Computed values

GGA-PBEsol predicts that the Al1 Hf6 N1 (11-20) surface in No. 148 (4.1 Å film) has a WF of 3.60 eV.
HSE predicts that the (110) surface of MgHfZrAg in P4mm (8.9 Å film) has a WF of 3.76 eV.
TM gives a (001) film of Ra2AuO3 (about 13 Å thick (on the ordered crystal's own axes), with Ba for the outermost Ra) a WF of 1.59 eV.
DFT-LDA gives the Au2 Sr1 Zn2 (100) surface in No. 129 (6.8 Å film) a WF of 3.45 eV.